DFT results

crystal, space group, experiment, theory, result
Sc5TiN6, C2/m, -, DFT-r2SCAN, elongation of the equilibrium crystal shape 1; flatness of the equilibrium crystal shape 1; mean surface energy of the equilibrium morphology 1.38 J/m^2; formation energy of a 5 nm nanoparticle -2.004 eV atom⁻¹; sphericity (Wulff construction) 0.81
monoclinic CaAs₂P, C2/m, -, r2SCAN+rVV10, elongation of the equilibrium crystal shape 1.09; flatness of the equilibrium crystal shape 1.274; relative area of the most exposed facet family in the Wulff construction 37 %; mean surface energy of the equilibrium morphology 0.72 J/m^2; formation energy of a 5 nm nanoparticle -0.577 eV atom⁻¹; sphericity (Wulff construction) 0.90
TiNb6Mo3, P21/m, -, DFT-r2SCAN, elongation of the equilibrium crystal shape 1.01; flatness of the equilibrium crystal shape 1.01; mean surface energy of the equilibrium morphology 2.53 J/m^2; formation energy of a 5 nm nanoparticle 0.268 eV atom⁻¹; sphericity (Wulff construction) 0.95
tetragonal V₅Mo₄Al, P4/mmm, -, DFT-r2SCAN, elongation of the equilibrium crystal shape 1; flatness of the equilibrium crystal shape 1.23; mean surface energy of the equilibrium morphology 2.609 J/m^2; formation energy of a 5 nm nanoparticle 0.142 eV atom⁻¹; sphericity (Wulff construction) 0.93
orthorhombic Hf₃ZnN, Cmcm, -, r2SCAN+rVV10, elongation of the equilibrium crystal shape 1.01; flatness of the equilibrium crystal shape 1.05; relative area of the most exposed facet family in the Wulff construction 28.5 %; mean surface energy of the equilibrium morphology 2.39 J/m^2; formation energy of a 5 nm nanoparticle -0.712 eV atom⁻¹; sphericity (Wulff construction) 0.95
triclinic Ni₉O₁₀, P-1, -, DFT-r2SCAN, elongation of the equilibrium crystal shape 1.02; flatness of the equilibrium crystal shape 1.09; relative area of the most exposed facet family in the Wulff construction 35 %; mean surface energy of the equilibrium morphology 1.091 J/m^2; formation energy of a 5 nm nanoparticle -1.034 eV atom⁻¹; sphericity (Wulff construction) 0.82
Sm2Au2Cd, P4/mbm, -, r2SCAN+rVV10, elongation of the equilibrium crystal shape 1; flatness of the equilibrium crystal shape 1.04; relative area of the most exposed facet family in the Wulff construction 35 %; mean surface energy of the equilibrium morphology 1.23 J/m^2; formation energy of a 5 nm nanoparticle -0.573 eV atom⁻¹; sphericity (Wulff construction) 0.96
monoclinic CsAg₂BiS₃, P2₁/c, -, r2SCAN+rVV10, elongation of the equilibrium crystal shape 1.24; flatness of the equilibrium crystal shape 1.32; relative area of the most exposed facet family in the Wulff construction 35 %; mean surface energy of the equilibrium morphology 0.36 J/m^2; formation energy of a 5 nm nanoparticle -0.513 eV atom⁻¹; sphericity (Wulff construction) 0.89
hexagonal Zr₆FeTe₂, P-62m, -, DFT-r2SCAN, elongation of the equilibrium crystal shape 1.34; flatness of the equilibrium crystal shape 1; relative area of the most exposed facet family in the Wulff construction 51 %; mean surface energy of the equilibrium morphology 1.30 J/m^2; formation energy of a 5 nm nanoparticle -0.324 eV atom⁻¹; sphericity (Wulff construction) 0.93
zinc-blende GaAs, F-43m, "surface energy 0.86 J/m² (zinc-blende, (110) face)", DFT-r2SCAN, elongation of the equilibrium crystal shape 1; flatness of the equilibrium crystal shape 1; relative area of the most exposed facet family in the Wulff construction 97 %; mean surface energy of the equilibrium morphology 0.725 J/m^2; formation energy of a 5 nm nanoparticle -0.318 eV atom⁻¹; sphericity (Wulff construction) 0.91
zinc-blende InN, -, -, DFT-r2SCAN, elongation of the equilibrium crystal shape 1; flatness of the equilibrium crystal shape 1; relative area of the most exposed facet family in the Wulff construction 100 %; mean surface energy of the equilibrium morphology 1.535 J/m^2; formation energy of a 5 nm nanoparticle 0.112 eV atom⁻¹; sphericity (Wulff construction) 0.90
FeB-type HfSi, -, -, DFT-r2SCAN, elongation of the equilibrium crystal shape 1.18; flatness of the equilibrium crystal shape 1.04; relative area of the most exposed facet family in the Wulff construction 38 %; mean surface energy of the equilibrium morphology 1.812 J/m^2; formation energy of a 5 nm nanoparticle -0.608 eV atom⁻¹; sphericity (Wulff construction) 0.92
Sc3As2S, P-3m1, -, DFT-r2SCAN, elongation of the equilibrium crystal shape 1; flatness of the equilibrium crystal shape 1; relative area of the most exposed facet family in the Wulff construction 99 %; mean surface energy of the equilibrium morphology 0.692 J/m^2; formation energy of a 5 nm nanoparticle -1.659 eV atom⁻¹; sphericity (Wulff construction) 0.81
La6Ge2AsTe3, C2/m, -, r2SCAN+rVV10, elongation of the equilibrium crystal shape 1.01; flatness of the equilibrium crystal shape 1.001; mean surface energy of the equilibrium morphology 0.72 J/m^2; formation energy of a 5 nm nanoparticle -1.432 eV atom⁻¹; sphericity (Wulff construction) 0.81
CaSi2O5, P-1, -, r2SCAN+rVV10, elongation of the equilibrium crystal shape 1.12; flatness of the equilibrium crystal shape 1.16; relative area of the most exposed facet family in the Wulff construction 21 %; mean surface energy of the equilibrium morphology 1.34 J/m^2; formation energy of a 5 nm nanoparticle -3.071 eV atom⁻¹; sphericity (Wulff construction) 0.911
orthorhombic CaFeO₃, Pnma, -, DFT-r2SCAN, elongation of the equilibrium crystal shape 1.04; flatness of the equilibrium crystal shape 1.014; mean surface energy of the equilibrium morphology 1.01 J/m^2; formation energy of a 5 nm nanoparticle -2.189 eV atom⁻¹; sphericity (Wulff construction) 0.92